formula  symmetry  case  method  remark  result
CH3CHOH adsorbed on the Mo(110) surface with 2.3 preadsorbed acetylacetonate ligands per nm²  -  1.75 nm² cell, acac: acetylacetonate  rev-vdW-DF2  this method missed its lab check on clean surfaces; the layer has a lower arrangement that the search missed; the clean surface's cell may differ in width  ΔΔE_ads vs. clean surface (positive = weaker binding) 0.41 eV
bare α-Al2O3(1-102) slab  -  ordered monolayer of the phosphonic acid C10H6F17O3P (R-PO(OH)2 → RPO3H* + H*, R = 1H,1H,2H,2H-perfluorodecyl, H* on a surface anion), 2.74 molecules per nm², 2 per cell  BEEF-vdW on rev-vdW-DF2 geometries  not checked against measurements; protons moved, so the layer isn't quite the equation's product  ΔE_rxn per molecule (vs uncoated surface + gas, negative if favourable) -4.35 eV
N on O's site in amorphous Ga-Zn oxide (Ga:Zn = 1:1)  -  at an O site originally bonded to Ga at 1.85 Å, Ga at 1.86 Å, Ga at 1.87 Å  DFT-r2SCAN  a learned potential made the glass; not checked against measurements, and a related check on crystals missed; one site in one model  energy of the oxygen vacancy filling reaction with half a molecule of N2 (defect charge 0 unfilled and -1 filled, Fermi level at the conduction band minimum, negative if favoured) -0.10 eV; energy of the oxygen vacancy filling reaction with half a molecule of N2 (defect charge +2 unfilled and -1 filled, Fermi level at the conduction band minimum, negative if favoured) -1.38 eV
PtAl2  Fm-3m, #225  fluorite-type structure, under a constant hydrostatic tension of 2 GPa, in shear on (001) along [110], other stresses relaxed, stress and strain counted from the hydrostatic state  DFT-r2SCAN  -  relative change in shear-plane spacing at 1.4% shear strain 0.0 %; relative change in shear-plane spacing at 3.5% shear strain -0.1 %; relative change in shear-plane spacing at 7% shear strain -0.4 %; relative change in shear-plane spacing at 10.5% shear strain -1.1 %
otherwise clean GaN(11-20)  -  reaction H2O(g) + Cl* → OH* + HCl(g) (exchange with a surface group; the molecule's H atom bonds to the surface group's Cl atom, and the rest of the molecule stays on the surface) at a surface Ga atom, a neighbouring N bears H, 1.14 nm² cell  rev-vdW-DF2//r²SCAN+rVV10  not checked against measurements  reactant adsorption energy (negative if bound) -1.56 eV; energy of reaction ΔE_r (reactants and products both separated) 0.53 eV
Mn substituting for Co at the Σ5 (310)[001] symmetric tilt grain boundary in fluorite CoSi2  -  1.12 solute atoms per nm²  r²SCAN + Landauer transport  this method missed its lab check on pure metals' clean boundaries; a lower structure may exist; what a magnetic solute adds depends strongly on the functional; may not be converged  specific resistance, ↑ spin channel only 4.84 fΩ m²; spin-down resistance-area product 4.94 fΩ m²
amorphous indium gallium oxide (In:Ga = 3:1 in atomic ratio) with interstitial fluorine  -  mean over 4 sites with 2 In around the defect's anion  DFT-HSE06  a learned potential made the glass; not checked against measurements; a lower hop is often missed; one hop doesn't show how mobile it is  lowest F hopping barrier, q = -1 1.15 eV
A-La2O3  -  Si substituting for La complexed with an O-site vacancy, charge +1, at a 4-fold site of O, C1 but nearly Cs symmetry, local vibrational mode: the highest of 3  DFT-r2SCAN  -  mode kinetic energy fraction on the defect Si 0.40; proportion of the vibrational mode's kinetic energy carried by an O neighbour 1.71 Å away from the Si of the defect (greater share of 2 such neighbours) 0.30; fractional contribution to the mode's kinetic energy from the smaller contributor of 2 oxygen atoms 1.71 Å from the defect's silicon 0.25; angle between the c axis and the displacement of the defect Si atom 87 °
Sn diffusion along the (11-22)[1-100] symmetric tilt grain boundary in hcp Ru  -  -  RPBE  the same calculation in r2SCAN missed its lab check  diffusion activation energy along [1-100], including any defect formation 3.76 eV; diffusion activation energy along [11-2-3], including any defect formation 3.37 eV; change in diffusion activation energy from bulk to boundary (direction of lowest activation energy) -1.07 eV; effective boundary activation energy with segregation, Q_gb + E_seg, minus the bulk activation energy (lowest-Q direction) -1.60 eV
Si(111), with one H on each top Si atom  -  Cl atom (bonded to Si of the surface) of reacted SOCl2 (split into ClOS (on Si) and Cl (on Si)), coverage 0.87 per nm²  r²SCAN ΔSCF on r²SCAN+rVV10 geometries  its lab check passed, but had no case like this; other products may be lower  Cl 2p3/2 core ionization energy (relative to the vacuum level of the surface with no adsorbate, calibrated using one experimental peak) 204.03 eV
gaseous AlH2F  -  name: fluorodihydridoaluminium  binary-encounter-Bethe (BEB) theory on Hartree-Fock orbitals with an ωB97M-V threshold  this method missed its lab check  peak electron-impact TICS 4.41 Å²
reaction SiH3Cl* → SiH2Cl* + H* on Si-terminated NiSi2(111) precovered with 1.7 PF3 per nm²  -  1.15 nm² cell  optB88-vdW//rev-vdW-DF2  the same calculation in rev-vdW-DF2 missed its lab check on clean surfaces' barriers  intrinsic activation energy of the surface step, from the adsorbed reactant 0.75 eV; transition-state energy relative to the gas-phase reactant 0.33 eV; transition-state destabilisation relative to the clean surface, both energies referenced to the gas (positive = less stable) 0.12 eV
interstitial O atom in the vicinity of the a-ZrO2/a-Al2O3 interface  -  2.7 Å into the amorphous Al2O3 from interface 1, bonded to 1 Al + 1 O at charge +2, bonded to 2 Al + 1 Zr at charge -2  DFT-HSE06  one site in one model; not converged with the cell's size; its depth differs with its charge; this method missed its lab check  thermodynamic charge-state transition energy (0/-1) measured from the valence band top of amorphous ZrO2 1.61 eV; energy from the 0/-1 transition level up to the amorphous ZrO2 CBM 3.45 eV; thermodynamic charge-state transition energy (0/-1) measured from the valence band top of amorphous Al2O3 1.57 eV; energy from the 0/-1 transition level up to the amorphous Al2O3 CBM 3.87 eV; thermodynamic charge-state transition energy (-1/-2) measured from the valence band top of amorphous ZrO2 1.68 eV; energy from the -1/-2 transition level up to the amorphous ZrO2 CBM 3.39 eV
monoclinic HfO2  -  C substituting for O complexed with Mg substituting for Hf, charge +1, spin 1/2, on the O site with 3 Hf at a mean 2.08 Å, about C1 symmetry, nucleus: Hf with 7 O at 2.01 to 2.27 Å and 1 C at 2.66 Å, 2.66 Å from the atom with the most spin  DFT-HSE06  the isotropic part lacks core polarization  ¹⁷⁷Hf principal hyperfine coupling constant (smallest in magnitude) 20.4 MHz; principal component of A(¹⁷⁷Hf) with the second-largest magnitude 22.1 MHz; ¹⁷⁷Hf principal hyperfine coupling constant (largest in magnitude) 24.8 MHz
BH3* + F* → BH2* + HF* over Rh(111) at an F precoverage of 11.9 per nm²  -  1.01 nm² cell  rev-vdW-DF2  not checked against measurements; an adsorbed state may be short-lived  reaction energy for separately adsorbed reactants and products -2.13 eV
bimolecular gas-phase abstraction step CH3 + SiCl(CH3)3 → CH3Cl + Si(CH3)3  -  -  ωB97M-V//ωB97X-D3(BJ)  this method missed its lab check on activation energies  doublet TS enthalpy relative to isolated reactants (T = 298 K) 167.4 kJ/mol
MgO  Fm-3m  B on Mg's site next to Ti on Mg's site, in its lowest form at each charge  DFT-HSE06  not checked against measurements  ΔE_f (q = +3, E_F = E_VBM) at a hydrostatic volume change ΔV/V_0 = -1.5% 98 meV; ΔE_f (q = +3, E_F = E_VBM) at a hydrostatic volume change ΔV/V_0 = +1.5% -102 meV; formation energy relative to the unstrained crystal at -2% biaxial strain in the (001) plane, most stable orientation, defect charge +3, Fermi energy at the valence band edge 242 meV; formation energy relative to the unstrained crystal at +2% biaxial strain in the (001) plane, most stable orientation, defect charge +3, Fermi energy at the valence band edge -154 meV; change in defect formation energy at -1% strain under uniaxial stress along [110] for charge state +3, most favorable orientation, Fermi level at the VBM 95 meV; change in defect formation energy at +1% strain under uniaxial stress along [110] for charge state +3, most favorable orientation, Fermi level at the VBM 67 meV
zinc-blende GaP  F-43m  O on P's site next to interstitial H, charge +1, spin 1/2, about Cs symmetry, nucleus: H with 1 O at 0.99 Å, part of the defect, 2.19 Å from the atom with the most spin  DFT-HSE06  this charge is never the stable one  smallest-magnitude principal value of the ¹H hyperfine tensor 29.7 MHz; ¹H principal hyperfine coupling constant (intermediate in magnitude) -38.2 MHz; largest-magnitude eigenvalue of A(¹H) -38.8 MHz
reaction SiCl4* → SiCl3* + Cl* on Si-terminated NbSi2(10-12) precovered with 3.3 N(CH3)2 per nm²  -  1.53 nm² cell  RPBE//rev-vdW-DF2  the search may have missed a lower arrangement of the layer  transition-state energy relative to the gas-phase reactant 2.08 eV; transition-state destabilisation relative to the clean surface, both energies referenced to the gas (positive = less stable) 1.09 eV
bare Ir(111)  -  band of the antisymmetric N-C stretch of CH3 bonded to N (the highest in wavenumber of 3 such; one mode per cell) at the reacting site after the step Ti(NMe2)4 → Ti(NMe2)3* + NMe2*, 1.0 nm² cell  rev-vdW-DF2  such values missed their lab check in r2SCAN+rVV10; the product may have lower forms  harm. freq. 1142 1/cm
the aqueous cleavage of the Si-Si bond of SiH(SiH3)(OH)-SiH3 (a cluster model of silicon) by F⁻ with NH4⁺  -  3 further explicit waters, etchant at 1 mol/L, its parts already together, associative path  ωB97M-V/C-PCM//B3LYP-D4  this method missed its lab check  activation free energy at 25 °C (largest rise from the reactants or any earlier minimum) 56.6 kJ/mol; log10 of the Eyring rate constant per bond (s⁻¹) at 25 °C and 1 M preassociated etchant 2.9
quartz (SiO2)  P3221, #154  Al substituting for Si complexed with a K interstitial defect, in its lowest form at each charge  DFT-HSE06  depends on the cell's size; not checked against measurements  V_rel (q = +1, E_F = VBM) 41.4 Å^3; relaxation volume of the defect with charge +1, electron chemical potential at the CBM 58.3 Å^3
a-Ga-Zn-O (cation ratio Ga:Zn = 1:5)  -  O atom (bonded to 4 Zn; 2.61 Å from the defect) at interstitial H (charge -1; as H on metal; nearest metals Zn at 1.6 Å, Zn at 1.8 Å, Zn at 3.1 Å, Zn at 3.2 Å and Ga at 3.3 Å)  HSE06 on r²SCAN geometries  such values missed their lab check; a learned potential made the glass; usually not the lowest form at this charge  ¹⁷O quadrupolar coupling constant C_Q -2.03 MHz
anatase TiO2  I41/amd  La migration by the interstitial mechanism, path: the lowest for long-range travel within one plane, charge +3  DFT-HSE06  not checked against measurements  barrier height for migration 1.55 eV